Computed values

compound	case	functional	remark	work function φ [eV]
TaMo3SeTe7	isolated sheet	PBE+D3(BJ)	doubtful	4.5
Al2Te3	isolated sheet	DFT (PBEsol)	-	5.3
Zr2MoTiSe8	isolated sheet	hybrid DFT (HSE06)	doubtful: this k-mesh is coarse for a metal	5.4
CuSnO2	isolated sheet, +1% uniaxial strain along the shortest lattice vector	PBE+D3(BJ)+U	-	5.3
ordered Hf0.5Zr0.5SnTe4	isolated sheet	DFT (r2SCAN)	-	5.2
TaSnS4	sheet	BLYP	-	5.5
ReWS2Se2	isolated sheet	DFT (PBE)	doubtful	4.6
ordered NbTe0.75S0.25Se	isolated sheet	DFT (PBE)	doubtful	4.9
ZrSeTe	isolated sheet, biaxial strain ε_∥ = +1.5%	DFT (PBEsol)	-	4.9
ordered ReS1.5Se0.5	isolated sheet	WC	doubtful	4.6
TaSnSe2S2	sheet	DFT (PBE)	doubtful	5.2
Zn2FeO6	isolated sheet	DFT (PBEsol)	doubtful	8.0
TiTe2	sheet	rSCAN	-	5.0
NbW3Se6Te2	isolated sheet	DFT (PBEsol)	doubtful	5.0
ZrSnS2Se2	sheet	RPBE	doubtful	6.2
GeSc2Se2Te2	sheet	DFT (LDA)	doubtful	5.7
WSSe	isolated sheet	DFT (PBEsol)	doubtful	4.8
NbSSe	isolated sheet	DFT (PBE)	doubtful	5.9
MoSnS4	isolated sheet	DFT (LDA)	-	5.9
Hf2V2S3Se5	sheet	DFT (PBEsol)	-	5.4
NiFePBr	sheet	DFT (PBE)	doubtful	4.7
ZrSnTe4	isolated sheet	revPBE	-	5.2
MoTe2	isolated sheet	DFT (PBE)	-	4.5
PdNb2S6	sheet	rev-vdW-DF2	-	5.8
NbSe2	isolated sheet	rev-vdW-DF2	-	5.1
VSe2	isolated sheet, biaxial strain ε_∥ = +1.6%	DFT (PBEsol)	not the ground state	5.1
NbWTe4	isolated sheet	DFT (PBE)	-	4.9
FeCrO4	sheet, +1.5% uniaxial strain in its plane, at right angles to a shortest lattice vector	DFT (PBEsol)	-	7.0
ordered W0.5Mo0.5O3	isolated sheet	DFT (PBEsol)	doubtful	7.9
HfSeTe	isolated sheet	DFT (PBEsol)	doubtful	4.8
NbW2S5Se	isolated sheet, +1.5% uniaxial strain along the shortest lattice vector	rev-vdW-DF2	doubtful	5.8
ordered Zr0.5Ti0.5SnS4	isolated sheet, biaxial strain ε_∥ = +1.5%	DFT (LDA)	-	6.6